LaCN2F in Cmcm
functional: HSE
volume: 13.3 Å³/atom

CrAu12In3 in P4/mmm
functional: r²SCAN+rVV10
density of states within about 0.4 eV of the Fermi level: 0.343 states/eV per atom
spin polarisation near the Fermi level: -1.15 %
largest spin moment on one atom: 4.018 μB

Zr4CN3 in P4/mmm
functional: SOGGA11
density of states within about 0.4 eV of the Fermi level: 0.291 states/eV per atom

TaNb2Mo5 in Fmmm
functional: MACE-MPA-0 (machine-learned potential)
volume: 16.6 Å³/atom

CaNiAsN in P4/nmm, (100) surface plane, 7.3 Å film
functional: rVV10
remark: doubtful: it includes the strain energy of another functional's geometry
surface energy: 1.21 J/m2

Ti3Nb3Ge2Si in P-62m
functional: HSE12s
density of states within about 0.2 eV of the Fermi level: 0.446 states/eV per atom

SrPtZn in P4/nmm, neutral Sr vacancy, 24-atom cell
functional: v2-sregTM
density of states within about 0.4 eV of the Fermi level: 0.353 states/eV per atom

LaNiAuSn2 in Cmme, As substituting for Sn (5-fold site), 1 in 12
functional: r²SCAN
lattice constant a: 6.440 Å
lattice constant b: 6.454 Å
lattice constant c: 10.45 Å
mean distance from the doped site to its 5 nearest neighbours: 2.666 Å
change in volume per atom: -1.104 %

LaNi4B in P6/mmm, C substituting for B, 1 in 6
functional: r²SCAN+SOC
remark: doubtful: it includes the strain energy of another functional's geometry
substitution energy: 1.13 eV

ordered Zn0.5Cd0.5O2 in P21/c
functional: HSE
volume: 11.1 Å³/atom

HfSn4S9Se, 2D sheet
functional: optB88-vdW
electron affinity: 5.83 eV

Zr4NbN5 in R-3m, neutral point defect V_Zr (site 1 of 2), 30-atom cell
functional: r²SCAN+SOC
remark: doubtful: the average over energy may be far from the value at the Fermi level itself, and can even change the other way
density of states within about 0.4 eV of the Fermi level: 0.314 states/eV per atom